First-principles data

tetragonal molybdenum disilicide; r²SCAN+rVV10, from the Fermi surface; average Drude plasma frequency 2.34 eV
Cu₂InAlTeS₃ (P1, #1); strained cells' stresses (r²SCAN); AMSET input longitudinal modulus 108 GPa
SrMg₃SiN₄ (I4₁/a, #88); r²SCANh; computed smallest direct gap 4.22 eV; computed band-gap energy (incl. SOC) 3.87 eV; ρ_calc 3.64 g/cm^3; energy relative to the most stable decomposition products -49 meV/atom; vs experimental value: band gap 3.9 eV (approximate)
SrCa4(PO4)3F (P63); r2SCAN; bulk modulus K 93 GPa
KSb₃O₄Cl₂ (Amm2, #38); r²SCAN+rVV10; ΔHf -1.57 eV atom⁻¹
Cr₂VTe₄ (C2/m, #12); r²SCAN+rVV10; mean interband contribution to Im ε between 800 and 2500 nm 13.2; average C_abs/V of a small sphere in water (λ = 700–1350 nm) 6.3 μm² per μm³; average C_abs/V of a small sphere in water (λ = 400–700 nm) 11.4 μm² per μm³
MnGeF6 (Fm-3m), gap: HSE06, wavelength: 193, thickness: 500; r²SCAN+U with independent particles and HSE06's gap, at long wavelengths; n(0) (IPA) 1.41; zero-frequency birefringence at the independent-particle level 0.002
CaBi₂O₆ (P-31m, #162); HSE06; computed smallest direct gap 3.08 eV; ρ_calc 6.96 g/cm^3; energy relative to the most stable decomposition products 36 meV/atom
YGe2 (Cmmm); r2SCAN; line resistivity at 8 nm linewidth and 300 K (square cross-section, r2SCAN with any spin-orbit coupling correction) 64.9 uOhm cm; r2SCAN Drude scattering time τ of electrons at 300 K, including any SOC correction 6.4 fs; Ziman resistivity ρe-ph at T = 77 K (r²SCAN plus SOC correction, if any) 11.68 uOhm cm; Drude plasma frequency calculated with r2SCAN 3.64 eV; (1/ρ)(dρ/dT) of the phonon-limited resistivity at 300 K in r2SCAN with any SOC correction 0.347 % per K; resistivity along the most resistive direction divided by that along the least resistive (r²SCAN, any spin-orbit correction included) 2.00
TlAc3O6 (Cmc21), (021) surface; r2SCAN (remark: may be polar); surface energy per unit area 0.99 J m⁻²
FeCo4Al (P3m1); r²SCAN+rVV10; ΔHf -0.23 eV atom⁻¹
InNb3O9 (P21); r²SCAN+rVV10; modulus of elasticity in shear 48 GPa; Young's modulus E 128 GPa
CuIn₂PSe₂ (I-4m2, #119), temperature: 300; PBEsol (remark: without scattering by electrons); κL in the highest-conductivity direction (BTE, PBEsol, 300 K) 11.54 W m⁻¹ K⁻¹; directionally averaged isotopically pure lattice thermal conductivity κ_lat at 300 K from the Boltzmann transport equation with the PBEsol functional 10.80 W m⁻¹ K⁻¹; a-axis lattice thermal conductivity at 300 K (BTE, PBEsol) 11.54 W m⁻¹ K⁻¹; lattice thermal conductivity along the b axis at 300 K from the Boltzmann transport equation with PBEsol 11.54 W m⁻¹ K⁻¹; PBEsol phonon thermal conductivity in the c direction at 300 K from the Boltzmann transport equation 9.10 W m⁻¹ K⁻¹
Pd₅InAl₂ (I4/mmm, #139); r2SCAN; spin polarization of the current (negative for minority spin) 0.00 %; lowest plasma frequency ωp along any direction 5.67 eV; ωp (maximum over directions) 6.71 eV; ρλ 11.2 10⁻¹⁶ Ω m²; (ρλ)_min (best transport axis) 9.4 10⁻¹⁶ Ω m²; resistivity × electron MFP, worst axis 12.4 10⁻¹⁶ Ω m²
As₈S₃ (R-3m, #166); r²SCAN+D4; ΔHf -0.03 eV atom⁻¹
La₂Pd₃Si (Pmm2, #25), (101) surface; r2SCAN; surface energy per unit area 1.11 J m⁻²